First-principles data

CrCuS2(11-20) surface in R3m, no. 160, t_film = 6.9 Å by PET-OMat-S (machine-learned potential) → surface energy 0.58 J/m2
MgO, neutral oxygen vacancy defect, 54 atoms/cell by DFT (LDA) → computed widest gap near the Fermi level 2.733 eV, computed gap between filled and empty levels 2.733 eV; vs expt.: undoped MgO (rock salt, Fm-3m): band gap 7.7 eV
rocksalt AgCl(001) surface in Fm-3m, no. 225, t_film = 8.4 Å by DFT-PBE → electron affinity 4.44 eV; vs expt.: AgCl (Fm-3m): electron affinity 3 eV
3R-WS2, 2D slab, 1L by DFT-PBE → mean electron effective mass 0.30 m_e